Computed values

Cl transfer from ScCp2Cl* to Al(CH3)2Cl* to form ScCp2* and Al(CH3)2Cl2* on Al/Sc-terminated Al3Sc(111) by harmonic transition-state theory on optB88-vdW//rev-vdW-DF2 (remark: the same calculation in rev-vdW-DF2 missed its lab check on barriers; the path may rise further; only an estimate, as no saddle converged; further bonds break past the saddle) => log10 of the forward rate constant in site⁻¹ s⁻¹ at 200 °C and unit coverages 8.8, log10 of the forward rate constant in site⁻¹ s⁻¹ at 300 °C and unit coverages 9.5, log10 of the forward rate constant in site⁻¹ s⁻¹ at 400 °C and unit coverages 9.9, log10 kb (s⁻¹ per site, unit coverages) at 300 °C 12.7
CH3CH2OH* + Cl* → CH3CH2O* + HCl* on Mo(110) by harmonic transition-state theory on r2SCAN+rVV10//rev-vdW-DF2 (remark: the same calculation in rev-vdW-DF2 missed its lab check on barriers) => log10 of the forward rate constant in site⁻¹ s⁻¹ at 200 °C and unit coverages 0.1, log10 of the forward rate constant in site⁻¹ s⁻¹ at 300 °C and unit coverages 2.4, log10 of the forward rate constant in site⁻¹ s⁻¹ at 400 °C and unit coverages 4.1, log10 kb (s⁻¹ per site, unit coverages) at 300 °C 8.6
surface reaction IrCl(CO)3(ads) + H(ads) → Ir(CO)3(ads) + HCl(ads) on Si-terminated IrSi(011) (lattice parameters b < a < c) by harmonic transition-state theory on RPBE//rev-vdW-DF2 (remark: the barrier may be too low, as DFT didn't follow the whole path; a much lower path may exist) => log10 of the forward rate constant in site⁻¹ s⁻¹ at 200 °C and unit coverages 1.0, log10 of the forward rate constant in site⁻¹ s⁻¹ at 300 °C and unit coverages 3.2, log10 of the forward rate constant in site⁻¹ s⁻¹ at 400 °C and unit coverages 4.8, log10 kb (s⁻¹ per site, unit coverages) at 300 °C 8.0
the reaction CH2C(CH)CH2* → CH2C(CH)CH* + H* on Ru/Si-terminated CsCl-type RuSi(110) by harmonic transition-state theory on rev-vdW-DF2 (remark: this method missed its lab check on barriers) => log10 of the forward rate coefficient in s⁻¹ at 200 °C 5.1, log10 of the forward rate coefficient in s⁻¹ at 300 °C 6.4, log10 of the forward rate coefficient in s⁻¹ at 400 °C 7.4, log10 kb (s⁻¹ per site, unit coverages) at 300 °C 9.8
reaction Ti(CH3CH(CH3)O)2* → Ti(CH3CH(CH3)O)* + CH3CH(CH3)O* on Al-terminated Al3Ti(110) by harmonic transition-state theory on rev-vdW-DF2 (remark: this method missed its lab check on barriers; the program warned about an electronic state) => log10 of the forward rate coefficient in s⁻¹ at 200 °C 0.9, log10 of the forward rate coefficient in s⁻¹ at 300 °C 3.0, log10 of the forward rate coefficient in s⁻¹ at 400 °C 4.4, log10 kb (s⁻¹ per site, unit coverages) at 300 °C 9.3
reaction of adsorbed MoO(OH) with adsorbed H to form adsorbed MoO and adsorbed H2O on the Si-terminated (112) surface of MoSi2 in the tetragonal structure by harmonic transition-state theory on RPBE//rev-vdW-DF2 (remark: the saddle is only one stage's, and another may be higher; DFT didn't follow the whole path) => log10 of the forward rate constant in site⁻¹ s⁻¹ at 200 °C and unit coverages -4.4, log10 of the forward rate constant in site⁻¹ s⁻¹ at 300 °C and unit coverages -1.4, log10 of the forward rate constant in site⁻¹ s⁻¹ at 400 °C and unit coverages 0.7, log10 kb (s⁻¹ per site, unit coverages) at 300 °C 8.3
the reaction CHCCHCC* → CCCHCC* + H* on Sc/Si-terminated ScSi(010) (axes c < a < b) by harmonic transition-state theory on r2SCAN+rVV10//rev-vdW-DF2 (remark: the same calculation in rev-vdW-DF2 missed its lab check on barriers) => log10 of the forward rate coefficient in s⁻¹ at 200 °C 3.8, log10 of the forward rate coefficient in s⁻¹ at 300 °C 5.5, log10 of the forward rate coefficient in s⁻¹ at 400 °C 6.6, log10 kb (s⁻¹ per site, unit coverages) at 300 °C 5.2
CH2NH2* → CHNH2* + H* on the Al-terminated RuAl(100) surface by harmonic transition-state theory on r2SCAN+rVV10//rev-vdW-DF2 (remark: the same calculation in rev-vdW-DF2 missed its lab check on barriers) => log10 of the forward rate coefficient in s⁻¹ at 200 °C -4.2, log10 of the forward rate coefficient in s⁻¹ at 300 °C -1.0, log10 of the forward rate coefficient in s⁻¹ at 400 °C 1.2, log10 kb (s⁻¹ per site, unit coverages) at 300 °C 8.6
the reaction Rh(CH2CHCH2)* + O* → Rh(CH2CHCH)* + OH* on Rh(111) by harmonic transition-state theory on RPBE//rev-vdW-DF2 => log10 of the forward rate constant in site⁻¹ s⁻¹ at 200 °C and unit coverages -3.6, log10 of the forward rate constant in site⁻¹ s⁻¹ at 300 °C and unit coverages -0.8, log10 of the forward rate constant in site⁻¹ s⁻¹ at 400 °C and unit coverages 1.2, log10 kb (s⁻¹ per site, unit coverages) at 300 °C 4.8
decomposition of surface-bound SiClCH3 to surface-bound SiCH3 and chlorine adatom on Ru(0001) by harmonic transition-state theory on RPBE//rev-vdW-DF2 => log10 of the forward rate coefficient in s⁻¹ at 200 °C 11.8, log10 of the forward rate coefficient in s⁻¹ at 300 °C 11.9, log10 of the forward rate coefficient in s⁻¹ at 400 °C 12.0, log10 kb (s⁻¹ per site, unit coverages) at 300 °C 6.3
SiHI2* → SiI2* + H* on the Si-terminated C54-TiSi2(111) surface by harmonic transition-state theory on rev-vdW-DF2 (remark: this method missed its lab check on barriers) => log10 of the forward rate coefficient in s⁻¹ at 200 °C 9.8, log10 of the forward rate coefficient in s⁻¹ at 300 °C 10.3, log10 of the forward rate coefficient in s⁻¹ at 400 °C 10.7, log10 kb (s⁻¹ per site, unit coverages) at 300 °C 9.5
reaction Ni(cyclo[CCHCHCHCH])(Cp)* → Ni(Cp)* + cyclo[CCHCHCHCH]* on Ni-terminated δ-Ni2Si(100) (axes b < a < c) by harmonic transition-state theory on r2SCAN+rVV10//rev-vdW-DF2 (remark: the same calculation in rev-vdW-DF2 missed its lab check on barriers) => log10 of the forward rate coefficient in s⁻¹ at 200 °C 7.2, log10 of the forward rate coefficient in s⁻¹ at 300 °C 8.2, log10 of the forward rate coefficient in s⁻¹ at 400 °C 8.9, log10 kb (s⁻¹ per site, unit coverages) at 300 °C 13.0
AlH2Cl* → AlH2* + Cl* on the Al-terminated Al3Ta(110) surface by harmonic transition-state theory on r2SCAN+rVV10//rev-vdW-DF2 (remark: the same calculation in rev-vdW-DF2 missed its lab check on barriers) => log10 of the forward rate coefficient in s⁻¹ at 200 °C 6.3, log10 of the forward rate coefficient in s⁻¹ at 300 °C 7.4, log10 of the forward rate coefficient in s⁻¹ at 400 °C 8.3, log10 kb (s⁻¹ per site, unit coverages) at 300 °C 12.5, base-10 logarithm of the reactive sticking coefficient at 300 °C 0.0
AlH(CH3)2Cl* + Cu* → AlH(CH3)Cl* + Cu(CH3)* on Al-terminated θ-CuAl2(001) by harmonic transition-state theory on RPBE//rev-vdW-DF2 (remark: an adsorbate has partly split; the surface itself rearranges; further bonds break past the saddle) => log10 of the forward rate constant in site⁻¹ s⁻¹ at 200 °C and unit coverages 2.2, log10 of the forward rate constant in site⁻¹ s⁻¹ at 300 °C and unit coverages 3.8, log10 of the forward rate constant in site⁻¹ s⁻¹ at 400 °C and unit coverages 5.0
dissociation of adsorbed Cu(CH3C(O)CHC(CH2)O) into Cu* and CH3C(O)CHC(CH2)O* on Cu(111) by harmonic transition-state theory on rev-vdW-DF2 (remark: this method missed its lab check on barriers) => log10 of the forward rate coefficient in s⁻¹ at 200 °C 6.5, log10 of the forward rate coefficient in s⁻¹ at 300 °C 7.6, log10 of the forward rate coefficient in s⁻¹ at 400 °C 8.4, log10 kb (s⁻¹ per site, unit coverages) at 300 °C 11.1
the reaction CH3CH2CH2* → CH3CH2CH* + H* on Ni(111) by harmonic transition-state theory on optB88-vdW//rev-vdW-DF2 (remark: the same calculation in rev-vdW-DF2 missed its lab check on barriers) => log10 of the forward rate coefficient in s⁻¹ at 200 °C 9.5, log10 of the forward rate coefficient in s⁻¹ at 300 °C 10.2, log10 of the forward rate coefficient in s⁻¹ at 400 °C 10.6, log10 kb (s⁻¹ per site, unit coverages) at 300 °C 7.2